{"compound": "orthorhombic RuLa₂Ge", "space_group": "Amm2", "method": "DFT-PBEsol", "remark": "without LO-TO splitting", "highest Γ-point phonon frequency [1/cm]": 184}